Computed values

Within PET-MAD-S 1.6 (machine-learned potential), InGa2Al3P6 (Cm) is found to have a ΔEf of -0.6 eV per atom.